Simulation summary

Compound	Case	Method	Remark	Calculated gap between the doped cell's filled and empty bands (at the sampled k-points) [eV]
4H polytype of SiC (P6₃mc) in which beryllium occupies 1.56% of the silicon sites (7.6×10²⁰ dopants per cm³)	periodic array of neutral dopants, site beside 4 C (hexagonal), at the undoped r2SCAN lattice, site symmetry 3m, no spin-orbit coupling	HSE06 on r2SCAN geometries	not checked against measurements; another form is close in energy, and other methods may prefer it; its carriers are neither clearly free nor bound	0.198
cubic In2O3 (space group Ia-3) in which As replaces 3.12% of the In atoms (9.5×10²⁰ cm⁻³)	periodic array of neutral dopants, site beside 6 O, at the undoped r2SCAN lattice, site symmetry 1, no spin-orbit coupling	LAK on r2SCAN geometries	not checked against measurements; another form is close in energy, and other methods may prefer it	0.890
MgZnO2(Pmc21):Hf_Mg 12.5%, 2.6×10²¹ cm⁻³	ordered alloy, periodic array of neutral dopants, at the undoped r2SCAN lattice, site symmetry m, no spin-orbit coupling	HSE06 on r2SCAN geometries	not checked against measurements; the host is distorted throughout the cell	1.630